Calculated properties

| Crystal | Symmetry | Functional | Modulus of elasticity in shear [GPa] | Modulus of elasticity in tension [GPa] |
|---|---|---|---|---|
| ScZr2 | Cmcm | r2SCAN | 35 | 91 |